{"compound": "Hf2PdRu", "space_group": "#225", "method": "TM", "density of states within about 0.2 eV of the Fermi energy [states/eV per atom]": 0.726, "mean Fermi speed [10⁵ m/s]": 4.930}
{"compound": "CuIrPt4", "space_group": "#97", "method": "DFT (PBEsol)", "density of states within about 0.2 eV of the Fermi energy [states/eV per atom]": 1.172, "unscreened plasma energy averaged over polarisation directions [eV]": 3.499, "in-plane Drude plasma frequency [eV]": 2.762, "bare c-axis plasma frequency ω_p,c [eV]": 4.634, "direction-averaged ρλ [10⁻¹⁶ Ω m²]": 12.36, "in-plane ρ_0 × λ (⊥ c) [10⁻¹⁶ Ω m²]": 18.44}
{"compound": "GeV6W", "space_group": "#200", "method": "LDA (VWN)", "density of states within about 0.2 eV of the Fermi energy [states/eV per atom]": 0.863}
{"compound": "BaPdSr3", "space_group": "#221", "method": "HSE06 hybrid DFT", "remark": "doubtful", "density of states within about 0.2 eV of the Fermi energy [states/eV per atom]": 0.683}